Crystal; Space group; Method; Polycrystalline longitudinal sound velocity [km/s]; Transverse elastic wave velocity in the polycrystal [km/s]; Elastic Debye temperature θ_D [K]
CoCu2; P2/m, monoclinic; PBEsol; 5.458; 2.722; 408.3
monoclinic tricobalt tetraselenide; -; r2SCAN; 4.221; 2.554; 328.2
Rb2NaYCl6; Fm-3m, cubic; SevenNet-0 (machine-learned potential); 3.390; 1.816; 191.2
Sc2Zr6SO; Fm-3m; PBEsol; 5.883; 3.203; 389.6
NbCoCuIn; F-43m, cubic; MACE-MPA-0 (machine-learned potential); 5.182; 2.451; 332.6
ZrMnPt2; I4/mmm; PBEsol; 4.617; 2.403; 319.6
MgNbCo2; Fm-3m, cubic; SevenNet-0 (machine-learned potential); 5.658; 2.405; 336.9
Hf4Zr4CN; C2/m; r2SCAN; 4.500; 2.324; 291.0
Cu3NiTe4; P-43m, cubic; MACE-MPA-0 (machine-learned potential); 2.244; 1.260; 141.8
NbRu2Fe; P4/mmm; PBEsol; 5.992; 3.027; 417.6
HfZr3N; Pm-3m, cubic; MACE-MPA-0 (machine-learned potential); 5.102; 2.709; 338.7
ScNi4Au; F-43m, cubic; MACE-MPA-0 (machine-learned potential); 5.096; 2.727; 382.5
Sn4Si3Ge; P3m1; MACE-MPA-0 (machine-learned potential); 4.223; 2.133; 235.4
AlIn5P2As3Sb; Pm; PET-OMAD-S (machine-learned potential); 4.179; 2.230; 246.7
Ta3MoW2Al2; I4mm; HSE06; 5.011; 2.563; 336.3
Ba3RaTe4; Pm-3m, cubic; HSEsol+SOC; 3.191; 1.805; 170.4